| Crystal | Space group | System | Theory | Remark | Result |
|---|---|---|---|---|---|
| HfTiN2 | Pmmn, no. 59 | - | PET-OMat-S (machine-learned potential) | - | lowest optical phonon at the zone centre (negative if imaginary) 120.0 cm⁻¹ |
| Ta2NbMo3 | P4/mmm, no. 123 | - | r2SCAN-L | - | density of states within about 0.2 eV of the Fermi level 0.675 states/eV per atom |
| Fe2O3 | R-3c | - | DFT (PBEsol) | - | lowest optical phonon at the zone centre (negative if imaginary) 180.4 cm⁻¹ |
| Pd2Cd5Cu | Cmmm, no. 65 | - | DFT (PBEsol) | - | bulk modulus 112 GPa |
| GaAl2As3 | Pmn2_1, no. 31 | - | DFT (r2SCAN) | - | density 4.222 g/cm³; mean distance to the nearest neighbour 2.455 Å; lattice constant a 4.015 Å; lattice constant b 12.04 Å; lattice constant c 5.668 Å; mean distance from the As site to its 4 nearest neighbours 2.457 Å |
| ZnSeSC2O6F6 | R3, no. 146 | - | rVV10 | - | bulk modulus 18 GPa |
| ScIn3GaN5 | R3m, no. 160 | -2.25% biaxial strain in the (0001) plane | hybrid DFT (HSE06) | - | volume 14.0 Å³ per atom |
| MoRh2Al | P4/mmm, no. 123 | - | DFT (PBEsol) | without LO-TO splitting | highest zone-center phonon 348 cm⁻¹ |